Calculated properties

| compound | space group | case | functional | result |
|---|---|---|---|---|
| In₂Mg | - | (010) thin film, approximately 9 Å in thickness, {001}-oriented in the parent tetragonal frame, gallium in place of the outermost indium | GGA-PBEsol | mean distance to the nearest neighbour 2.815 Å; height between the outermost atoms 6.133 Å; distance from a replaced site to the nearest atom of the rest of the film 2.758 Å |
| rhombohedral AlYO₃ | R-3c | (11-20) facet, 10.6 Å thick | GGA-PBE | calculated band gap 3.99 eV |